LiSbTe2 (space group R-3m), (0001) in-plane biaxial strain of -3% by HSE06@PBE => computed minimum direct band gap 1.309 eV
antimony sulphoiodide (space group P21/m) by TPSS => computed minimum direct band gap 1.595 eV; vs experiment: SbSI (phase not stated): smallest direct gap 2.03 eV (thermoabsorption)
lead zirconate titanate 50/50 (space group R3m) by PBEsol => computed minimum direct band gap 2.731 eV
4H-carborundum, at 3 GPa by GW (G0W0@PBE) => computed minimum direct band gap 4.347 eV; vs experiment: SiC (cubic, F-43m) at ambient pressure: smallest direct gap 6.0 eV (300 K)